[r²SCAN] tetragonal V₂Ni₉Sb (P4/mmm): per-atom electron population of the occupied V(3d) states = 3.9, occupied V 3d band center relative to the Fermi level = -2.91 eV, per-atom electron population of the occupied Ni(3d) states = 8.9, occupied Ni 3d band center relative to the Fermi level = -2.39 eV, per-atom electron population of the occupied Sb(5s) states = 1.6, occupied Sb 5s band center relative to the Fermi level = -11.09 eV
[r²SCAN] LaIn5Al (P4/mmm): per-atom electron population of the occupied In(5p) states = 1.8, occupied In 5p band center relative to the Fermi level = -3.03 eV, per-atom electron population of the occupied Al(3p) states = 2.1, occupied Al 3p band center relative to the Fermi level = -4.15 eV
[r²SCAN] tetragonal CrRh₆Ir (P4/mmm): per-atom electron population of the occupied Cr(3d) states = 4.9, occupied Cr 3d band center relative to the Fermi level = -2.22 eV, per-atom electron population of the occupied Rh(4d) states = 8.2, occupied Rh 4d band center relative to the Fermi level = -3.17 eV, per-atom electron population of the occupied Ir(5d) states = 7.8, occupied Ir 5d band center relative to the Fermi level = -3.64 eV
[r²SCAN] orthorhombic Sr₂ZnSi₃ (Fmmm): per-atom electron population of the occupied Zn(3d) states = 9.9, occupied Zn 3d band center relative to the Fermi level = -8.12 eV, per-atom electron population of the occupied Si(3p) states = 3.6, occupied Si 3p band center relative to the Fermi level = -3.33 eV